Calculated properties

Task: estimate the r2SCAN+D3(BJ) result for Se substituting for S (site 3 of 6) in Sn2S3Te in P3m1 (1 in 18).
Answer: cell parameter a 3.762 Å, lattice parameter c 24.77 Å, doped-site bond distance d_avg, averaged over the 3 nearest neighbours 2.713 Å and relative change in mean atomic volume 0.575 %